a-InZnO (In:Zn = 5:1), In atom (bonded to 6 O; 3.99 Å from the defect) at an O vacancy holding one H (charge -1; as H on metal; the missing O was bonded to 4 In; nearest metals In at 1.9 Å, In at 2.0 Å, In at 2.3 Å, In at 2.9 Å and Zn at 3.7 Å); r2SCAN (remark: such values missed their lab check, which had only other elements; a learned potential made the glass; it may ionize in a larger cell; metals trap two of the electrons, and in HSE06 such forms are almost never as stable as charge +1); C_Q (e²qQ/h) of ¹¹⁵In: 111 MHz; asymmetry parameter of the nuclear quadrupole interaction: 0.44
cleavage of the ring–SiI2 bond in cyclo[CH(SiI2)CHCHCHCH]*, giving (Cp)* and SiI2*, on the (110) face of the tetragonal phase of MoSi2 terminated by Mo/Si; rev-vdW-DF2; length of the breaking Si-C bond in the transition state: 2.73 Å; ν_imag of the transition state (magnitude, slab frozen): 29 cm-1; Bader charge on the adsorbate in the transition state (net): -1.47 e; zero-point energy contribution to the forward activation barrier: -0.04 eV
α-cristobalite SiO2(101) with 4.9 single silanols per nm², band of the rock of CH3 bonded to N (the higher in wavenumber of 2 such; one mode per cell) at the reacting site after the step O-HfCl3* + Me2NNH2 → O-HfCl2(NHNMe2)* + HCl (earlier: HfCl4 binds at O-H and loses Cl as HCl), 1.6 nm² cell; rev-vdW-DF2 (remark: such values missed their lab check in r2SCAN+rVV10; the product may have lower forms); vibrational frequency in the harmonic approximation: 1222 cm-1
F-terminated monoclinic HfO2(001) (7.6 bridging F/nm²), surface Hf atom (bonded to 4 O and 2 F, and to N of the adsorbate; 1.1 Å below the adsorbate-free surface's top heavy atom) beside intact adsorbed NF3, coverage 0.95 per nm²; r2SCAN ΔSCF on r2SCAN+rVV10 geometries (remark: its lab check passed, but had no case like this; one of several forms of this termination; the surface is metastable, as it has a lower form; its calibration, in a metal, may not carry over; at best metastable, as a reacted form is lower; less sure for a transition metal in a compound); Hf 4f7/2 BE (vs. E_vac of the adsorbate-free surface, one-point calibration to experiment): 22.71 eV